Calculated properties

G0W0@ωB97X-D3(BJ)//ωB97X-D3(BJ) run on gaseous SiCl2(OH)2, name: dichlorodihydroxysilane finished: negative of the energy of occupied level 1 relative to vacuum, counted from the highest, degenerate levels grouped = 11.9 eV, negative of the energy of occupied level 2 relative to vacuum, counted from the highest, degenerate levels grouped = 12.2 eV, negative of the energy of occupied level 3 relative to vacuum, counted from the highest, degenerate levels grouped = 12.5 eV, negative of the energy of occupied level 4 relative to vacuum, counted from the highest, degenerate levels grouped = 12.9 eV, negative of the energy of occupied level 5 relative to vacuum, counted from the highest, degenerate levels grouped = 13.0 eV, negative of the energy of occupied level 6 relative to vacuum, counted from the highest, degenerate levels grouped = 13.6 eV
G0W0@ωB97X-D3(BJ)//ωB97X-D3(BJ) run on gaseous RhO(OH)2, name: dihydroxooxorhodium (remark: not checked against measurements) finished: negative of the energy of occupied level 1 relative to vacuum, counted from the highest, degenerate levels grouped = 10.1 eV, negative of the energy of occupied level 2 relative to vacuum, counted from the highest, degenerate levels grouped = 10.3 eV, negative of the energy of occupied level 3 relative to vacuum, counted from the highest, degenerate levels grouped = 10.6 eV, negative of the energy of occupied level 4 relative to vacuum, counted from the highest, degenerate levels grouped = 10.9 eV, negative of the energy of occupied level 5 relative to vacuum, counted from the highest, degenerate levels grouped = 12.0 eV, negative of the energy of occupied level 6 relative to vacuum, counted from the highest, degenerate levels grouped = 12.5 eV